PBEsol gives the Hf-Ir-Cu compound HfIrCu (Cmcm, #63) ((010) in-plane biaxial strain of +1.6%, no out-of-plane cell relaxation) a density of states within about 0.2 eV of the Fermi level of 0.594 states/eV per atom, an energy relative to the unstrained cell of 11.09 meV/atom and a mean in-plane stress, positive in tension of 6.748 GPa.
r²SCAN+SOC gives AgAu2TeSe3I (Cm, #8) (uniaxial strain ε = -1.5% along [001]) a computed band gap of 0.8 eV.
HSE06 predicts that CsRbHCl (R3m, #160) ((0001) in-plane biaxial strain of +1.6%, no out-of-plane cell relaxation) (remark: without LO-TO splitting) has a highest zone-center phonon of 520 cm⁻¹.
r²SCAN gives Ba2Ag2Bi2SeS5 (Pm, #6) a volume of 27 Å³ per atom.